DFT-LDA run on ordered In0.8Al0.2P0.2Sb0.8 in #119 (remark: doubtful: it includes the strain energy of another functional's geometry) finished: formation enthalpy = -0.09 eV/atom
GFN1-xTB (tight binding) run on ordered In0.2Ga0.8As0.4P0.6 in #160 (remark: without LO-TO splitting) finished: highest phonon wavenumber at q = 0 (without LO–TO splitting) = 366 cm^-1
GW (G₀W₀@r2SCAN) run on ordered RbLiMg0.5Zn0.5Se2 in #21 finished: calculated electronic band gap = 3.93 eV
SevenNet-0 (machine-learned potential) run on Ta2V3Mo in #166 (remark: without LO-TO splitting) finished: highest phonon wavenumber at q = 0 (without LO–TO splitting) = 212 cm^-1